| Formula | Symmetry | Method | Result |
|---|---|---|---|
| ScHfTi | No. 187 | r2SCAN | interband contribution to ε_2 at 0.5 eV 15; interband contribution to ε_2 at 0.75 eV 29; interband contribution to ε_2 at 1 eV 36; interband contribution to ε_2 at 1.25 eV 24; interband contribution to ε_2 at 1.5 eV 19; interband contribution to ε_2 at 2 eV 26 |
| ScPtGa4 | Cmcm | r2SCAN | unscreened plasma frequency 4.45 eV; root-mean-square Fermi velocity 7.07 ×10⁵ m/s; ρ_0λ product 18.5 ×10⁻¹⁶ Ω m²; ħω_p,min 3.50 eV; plasma frequency along the direction where it is highest 5.52 eV; ρ × λ (best axis) 12.2 ×10⁻¹⁶ Ω m² |